Q: What does transition-state theory with Eckart tunneling on ωB97M-V//ωB97X-D3(BJ) give for the addition reaction WOCl₄ + HI → W(OH)Cl₄I in the gas phase (remark: not checked against measurements; may be far slower at low pressure)?
A: The log₁₀ of the second-order rate constant (cm³ molecule⁻¹ s⁻¹) in the infinite-pressure limit at 100 °C is -28.4, the log₁₀ of the second-order rate constant (cm³ molecule⁻¹ s⁻¹) in the infinite-pressure limit at 200 °C is -25.3, the log₁₀ of the second-order rate constant (cm³ molecule⁻¹ s⁻¹) in the infinite-pressure limit at 300 °C is -23.3 and the log₁₀ of the second-order rate constant (cm³ molecule⁻¹ s⁻¹) in the infinite-pressure limit at 400 °C is -21.8.

Task: estimate the rev-vdW-DF2//r2SCAN+rVV10 result for the reaction GeH2(g) + Cl* → GeH2Cl* (insertion in a surface bond) at a surface Ge atom on Cl-covered Ge(111) (1.25 nm² cell) (remark: not checked against measurements; other bonds change too).
Answer: adsorption energy before reaction (negative if bound) -0.96 eV and energy of reaction, from isolated reactants to product -2.07 eV

Task: estimate the r2SCAN+rVV10 result for the reaction 1/2 Cl2(g) → Cl(surface) on NiSi(010) (Pnma, b < a and b < c) with 14.2 Cl atoms per nm² adsorbed on the clean surface (surface unit cell of 1.13 nm²) (remark: not checked against measurements; a rebuilt layer, which a real surface needn't reach; the starting surface has a lower form).
Answer: avg. reaction energy, zero to current coverage -1.85 eV and average ΔE of reaction over the coverage range from 10.6 per nm² to the present coverage -1.21 eV

Task: estimate the r2SCAN+rVV10 result for S adsorbed on clean Cu(110), coverage 11.2 nm⁻² (surface unit cell of 0.72 nm²) (remark: a rebuilt layer, which a real surface needn't reach; from a provisional projection).
Answer: S-Cu ICOHP (avg.), added S attached to 4 Cu -2.05 eV and mean ICOBI per S–Cu bond, added S with 4 Cu neighbours 0.30

Q: What does CCSD(T)//PBE0-D3(BJ) give for the gas-phase reaction ZnH(iBu) → ZnH + iBu (remark: the same calculation in ωB97M-V missed its lab check)?
A: The ΔH_diss(298 K) of the bond is 311.2 kJ mol⁻¹.

Task: estimate the PBEsol on rescaled r2SCAN geometries (VASP) result for Y_In at the (111) intrinsic stacking fault in cubic indium monoarsenide (InAs) (space group F4̄3m) (net charge 0 e) (remark: not checked against measurements).
Answer: ΔE_seg (site adjacent to the fault plane, nearest position, negative = segregation favored) -0.116 eV

Task: estimate the LAK on r2SCAN geometries result for a Zn atom (neighbours O at 1.93, 1.98, 2.06 and 2.13 Å; nearest metal Zn at 2.80 Å; 3.3 Å from the defect) at interstitial H (charge +1; as a hydroxyl; nearest metals In at 2.5 Å, Zn at 2.6 Å, Zn at 2.8 Å, Ga at 2.9 Å and Zn at 3.2 Å) in InGaZnO₄ (amorphous, low density, 5.53 g/cm³) (remark: such values missed their lab check; a learned potential made the glass).
Answer: C_Q (e²qQ/h) of ⁶⁷Zn 34.0 MHz and EFG asymmetry parameter η 0.51

Q: What does r2SCAN-D4//PBE0-D3(BJ) give for the gas-phase reaction GeH3(iBu) → GeH4 + Me2C=CH2 (remark: not checked against measurements)?
A: The H_TS − H_reactants at 298 K, single step is 347.4 kJ mol⁻¹.

Q: What does r2SCAN+rVV10 give for an O atom (bonded to H and C, and to 2 Ta of the surface) of intact adsorbed MeOH on bare Ta(110) (coverage 0.81 per nm²) (remark: at best metastable, as a reacted form is lower)?
A: The O–H bond length is 0.98 Å, the O–C bond length is 1.47 Å, the shortest O–Ta bond length to the surface is 2.38 Å, the maximum O–Ta bond distance to the substrate is 2.40 Å and the height above the topmost non-hydrogen atom of the adsorbate-free surface is 1.9 Å.

Task: estimate the LAK + Landauer transport result for the fcc iridium (001) junction containing 6.8 chlorine atoms per square nanometre at the interface (bottom layer named first, in-plane close-packed directions parallel) (remark: the same calculation in r2SCAN missed its lab check on sharp joins of pure metals; an idealized interface; a lower structure may exist).
Answer: resistance-area product 1.40 fΩ m², average electron reflection coefficient 73.5 % and area-normalised Landauer conductance, G/A 0.5252 ×10¹⁵ S/m²

Q: What does DFT-r2SCAN give for tetragonal tantalum trialuminide (TaAl₃) (space group I4/mmm) (D022 structure, in shear on (010) along [100], other stresses relaxed)?
A: The minimum eigenvalue of the acoustic tensor at 21% shear strain is 32.7 GPa.

Q: What does HISS give for Mo substituting for Hf (Mo_{Hf}) in m-hafnium(IV) oxide (total magnetization (μB): 2 for q = 0, 3 for q = -1) (remark: the host also self-traps holes; such values missed their lab check)?
A: The emission FWHM at 0 K for hole capture in charge state -1 is 0.53 eV.

Task: estimate the DFT-PBEsol result for migration of the In_{Rh}–V_{Rh} pair in face-centered cubic elemental rhodium (path: the lowest for long-range travel) (remark: this method missed its lab check).
Answer: migration volume (positive if pressure raises the barrier) 2.8 Å³, minimum ∂E_m/∂ε_biax over orientations, (111) plane, tensile strain positive -94 meV/%, maximum ∂E_m/∂ε_biax over orientations, (111) plane, tensile strain positive -56 meV/%, smallest signed change in migration barrier per unit tensile strain over all orientations, uniaxial stress along [100] -144 meV/% and max. dE_m/dε over orientations (uniaxial stress ∥ [100], tensile ε > 0) 59 meV/%

Q: What does r2SCAN+rVV10 give for wurtzite GaN with 8.33% B on the cation sublattice ((0001) thin film under +1% biaxial strain, one quasirandom Ga₄₄B₄N₄₈ supercell, monodomain state) (remark: not checked against measurements)?
A: The elastic stiffness coefficient c11 (Voigt notation) is 365 GPa, the elastic stiffness coefficient c12 (Voigt notation) is 124 GPa, the elastic stiffness coefficient c13 (Voigt notation) is 99 GPa, the elastic stiffness coefficient c33 (Voigt notation) is 399 GPa and the elastic stiffness coefficient c44 (Voigt notation) is 105 GPa.

Task: estimate the transition-state theory on HSE06-D3(BJ)//r2SCAN+rVV10 result for the reaction GeH4(g) + H* → GeH3* + H2(g) (exchange with a surface group; the molecule's Ge atom gives one of its own H atoms to the leaving group, and takes the surface's) at a surface Ge atom next to Si on Si(001)-(2×1):H (surface cell area 2.36 nm²) (remark: not checked against measurements).
Answer: log10 r (r in s⁻¹ per free site), from the gas phase at 1 Torr and 400 °C -9.1, log10 r (r in s⁻¹ per free site), from the gas phase at 1 Torr and 600 °C -5.8, log10 r (r in s⁻¹ per free site), from the gas phase at 1 Torr and 800 °C -3.7, log10 r (r in s⁻¹ per free site), from the gas phase at 1 Torr and 1000 °C -2.2, log10 of the rate constant in s⁻¹ from the adsorbed state at 400 °C -2.0 and log10 of the rate constant in s⁻¹ from the adsorbed state at 600 °C 1.6

Q: What does DD-RSH-CAM give for Gd on Li's site in ferroelectric LiTaO3 (space group R3c)?
A: The d_min(Gd–O), q = +2 is 2.20 Å, the Δr(Gd) from the lattice site, q = +2 is 0.42 Å, the d_min(Gd–O), q = +1 is 2.19 Å and the Δr(Gd) from the lattice site, q = +1 is 0.41 Å.